Task: estimate the DFT (LDA) result for rhombohedral Ca$_{2}$Pt$_{3}$Si (R$\bar{3}$m).
Answer: density of states within about 0.2 eV of the Fermi energy 0.468 states/eV per atom